Computed values

Task: estimate the r²SCAN+rVV10 result for Fr2NaSbBr6 (space group Fm-3m).
Answer: electron effective mass 0.46 m_e

Q: What does r²SCAN+rVV10 give for tetragonal C₈H₂₄FeGe₄N₂S₁₀ (space group I4̄)?
A: The Ge 4s orbital occupancy per atom is 1.2, the VBM-referenced center of mass of the occupied Ge 4s partial DOS is -11.22 eV, the Ge 4p orbital occupancy per atom is 1.5, the VBM-referenced center of mass of the occupied Ge 4p partial DOS is -4.97 eV, the C 2p orbital occupancy per atom is 3.0 and the VBM-referenced center of mass of the occupied C 2p partial DOS is -7.09 eV.